Computed values

MGGAC predicts that CuIn4AlSe8 (space group P-42m) (remark: doubtful) has a harmonic mean of the directional hole effective masses of 2.024 m_e.